Computed values

Ge2LaPtRu (space group P4/nmm, no. 129); r2SCAN; ε2 at 3 eV excluding the intraband (Drude) term 11; ε2 at 5 eV excluding the intraband (Drude) term 9.2